DFT results

Q: What does r2SCAN give for LaRu₂GeN [Cmcm, no. 63]?
A: The modulus of the ruthenium nuclear quadrupole coupling e²Qq/h is 66.2 MHz, the frequency of the uppermost Ru NQR line is 17.8 MHz, the Ge-site Vzz is 2.88 ×10²¹ V/m², the EFG asymmetry (Ge) is 0.54, the modulus of the germanium nuclear quadrupole coupling e²Qq/h is 13.6 MHz and the frequency of the uppermost Ge NQR line is 2.22 MHz.

Q: What does r2SCAN give for Hf₂Ta₃Ru [P6₃/mmc, no. 194]?
A: The modulus of the tantalum nuclear quadrupole coupling e²Qq/h is 607 MHz, the frequency of the uppermost Ta NQR line is 126 MHz, the Ru-site Vzz is 4.83 ×10²¹ V/m², the EFG asymmetry (Ru) is 0.00, the modulus of the ruthenium nuclear quadrupole coupling e²Qq/h is 53.7 MHz and the frequency of the uppermost Ru NQR line is 16.1 MHz.

Q: What does r2SCAN give for VMoPt₄ [Pmmm, no. 47]?
A: The modulus of the molybdenum nuclear quadrupole coupling e²Qq/h is 1.38 MHz and the frequency of the uppermost Mo NQR line is 0.411 MHz.

Q: What does r2SCAN give for NbCoAl [P-62m]?
A: The modulus of the aluminum nuclear quadrupole coupling e²Qq/h is 5.25 MHz and the frequency of the uppermost Al NQR line is 1.58 MHz.

Q: What does r2SCAN give for Sr₂PdAg₃Zn₄ [P-4m2, no. 115]?
A: The modulus of the palladium nuclear quadrupole coupling e²Qq/h is 75.4 MHz and the frequency of the uppermost Pd NQR line is 22.6 MHz.

Task: estimate the r2SCAN result for Nb₆VCr [I4/mmm, no. 139].
Answer: modulus of the chromium nuclear quadrupole coupling e²Qq/h 0.596 MHz and frequency of the uppermost Cr NQR line 0.298 MHz

Task: estimate the r2SCAN result for Sr₂Pd₄InSn [P-3m1, no. 164].
Answer: modulus of the indium nuclear quadrupole coupling e²Qq/h 344 MHz, frequency of the uppermost In NQR line 57.3 MHz, Sn-site Vzz 18.1 ×10²¹ V/m² and EFG asymmetry (Sn) 0.00

Task: estimate the r²SCAN+rVV10 result for C₂₁H₁₇AsO [P2₁, no. 4].
Answer: modulus of the oxygen nuclear quadrupole coupling e²Qq/h 10.7 MHz and frequency of the uppermost O NQR line 2.97 MHz

Q: What does r2SCAN give for Mn₂TaAl [P4/mmm, no. 123]?
A: The modulus of the tantalum nuclear quadrupole coupling e²Qq/h is 777 MHz, the frequency of the uppermost Ta NQR line is 167 MHz, the Al-site Vzz is -1.67 ×10²¹ V/m², the EFG asymmetry (Al) is 0.00, the modulus of the aluminum nuclear quadrupole coupling e²Qq/h is 5.93 MHz and the frequency of the uppermost Al NQR line is 1.78 MHz.

Task: estimate the r2SCAN result for Sr₂PdAu₃Zn₄ [P-4m2, no. 115].
Answer: modulus of the palladium nuclear quadrupole coupling e²Qq/h 103 MHz and frequency of the uppermost Pd NQR line 30.9 MHz

Q: What does r2SCAN give for Ni₂InSn [Pmmn, no. 59]?
A: The modulus of the indium nuclear quadrupole coupling e²Qq/h is 171 MHz, the frequency of the uppermost In NQR line is 28.5 MHz, the Sn-site Vzz is 10.8 ×10²¹ V/m² and the EFG asymmetry (Sn) is 0.25.

Task: estimate the r2SCAN result for Nb₆VCu [I4/mmm, no. 139].
Answer: modulus of the copper nuclear quadrupole coupling e²Qq/h 5.98 MHz and frequency of the uppermost Cu NQR line 2.99 MHz